Computed values

We ran DFT (r2SCAN) on IrAsS (Pca21, #29) and found that its powder SHG coefficient is 4.88 pm/V, its d_max for E(2ω) ∥ E(ω) is 8.28 pm/V and its Miller δ is 0.002 pm/V.
When Zn2NCl (Pna21, #33) is calculated with DFT (r2SCAN), the cell volume per atom is 16.9 Å³ per atom.
When SiTe (Cm, #8) is calculated with r2SCAN + spin-orbit coupling (remark: The undoped crystal's own electrons and holes change the coefficient by 10 μV/K or more up to 10¹⁸ per cm³ at 600 K and up to 10¹⁹ at 900 K, and the second set's often at heavier doping and lower temperature too. Those values, of which some even have their sign reversed, hang on the gap, and on giving electrons and holes the same relaxation time. r2SCAN usually makes a gap too narrow. HSE06 gives these bands a gap of 0.92 eV), the intrinsic S at T = 300 K (DOS scattering model) is -643 μV/K, the intrinsic S at T = 600 K (DOS scattering model) is -263 μV/K and the intrinsic S at T = 900 K (DOS scattering model) is -146 μV/K.
When KBH4 (P42/nmc, #137) is calculated with DFT (r2SCAN), the ν of the strongest IR band is 2361 1/cm, the integrated intensity of the strongest infrared absorption band is 1035 km/mol, the IR intensity summed over all modes is 2036 km/mol and the wavenumber of the highest-lying longitudinal polar phonon is 2410 1/cm.